Q: What does PBE0@PBE give for Hf$_3$Si$_3$N$_8$ in Pm (on the lattice of Ge3Si3N8)?
A: The calculated bandgap is 3.24 eV.

Task: estimate the revPBE+D3(BJ) result for beta-elemental tin.
Answer: calculated bandgap 0.00 eV
As measured, it has a band gap of 0 eV (a metal, no gap).